LuMnFe (P3̄m1) by r²SCAN → average volume per atom 16.7 A^3/atom
TlVMo₃S₈ (P6̄m2) by r²SCAN+rVV10 → average volume per atom 21.8 A^3/atom